LAK run on SnGe2SeTe2(11-20) surface (space group P3m1), thickness t = 4.2 Å finished: IP = 4.90 eV
DFT-r2SCAN run on diamond cubic Si (space group Fd-3m), (001) surface, 21.8 Å film, hydrogen-capped finished: IP = 4.95 eV
vdW-DF run on BiSbTe3 (space group R3m), sheet, 1 layer finished: IP = 5.14 eV
DFT-PBEsol run on Pb3S2Se(110) surface (space group I4/mmm), thickness t = 11.9 Å finished: IP = 4.40 eV